Task: estimate the PBEsol on HSE06 geometries result for Li on Ga's site next to Sn on Ga's site in beta-Ga2O3 [C2/m] (charge 0, spin 1/2, on the Ga site with 6 O at a mean 2.00 Å and the Ga site with 6 O at a mean 2.00 Å, about C1 symmetry, nucleus: O with 2 Ga at 1.90 to 2.05 Å and 1 Li at 2.15 Å, with the most spin).
Answer: isotropic ¹⁷O hyperfine constant A_iso -23.0 MHz, A_dip(¹⁷O) (A∥ = A_iso + 2A_dip) -85.9 MHz, ¹⁷O quadrupolar coupling constant C_Q -7.59 MHz and spin density integrated over the atom's Voronoi cell 0.590 electrons

Q: What does DFT-HSE06 give for rhodium substituting for hafnium (Rh_Hf) in monoclinic HfO2 (charge 0, spin 1/2, about C1 symmetry, nucleus: O with 1 Rh at 2.09 Å and 3 Hf at 2.17 to 2.27 Å, 2.09 Å from the atom with the most spin)?
A: The isotropic ¹⁷O hyperfine constant A_iso is -13.7 MHz, the A_dip(¹⁷O) (A∥ = A_iso + 2A_dip) is -8.61 MHz, the ¹⁷O quadrupolar coupling constant C_Q is -4.10 MHz, the η_EFG is 0.29, the spin density integrated over the atom's Voronoi cell is 0.047 electrons and the site-projected net spin of s character (PAW sphere) is 0.002 electrons.